Calculated properties

1. diamond cubic Si [Fd-3m], Sb on Si's site next to interstitial N, charge +1, spin 1/2, about Cs symmetry, nucleus: Si with 4 Si at 2.36 to 2.37 Å, 9.54 Å from the atom with the most spin: PBEsol on HSE06 geometries (remark: sensitive to the k-mesh) net spin within the atom's Voronoi cell 0.012 electrons